Computed values

dried amorphous SiO2, with strained, exposed Si and 1.4 free OH per nm², HfCl4 adsorbed on a full inhibitor layer of butanethiol (bound by BuSH → C4H9S* + H*; 0.7 per nm²), 1.45 nm² cell; ωB97M-V//r2SCAN+rVV10 (remark: not checked against measurements; one patch of a glass that a learned potential made; the slab has a lower form); molecular adsorption energy (negative if bound) -1.16 eV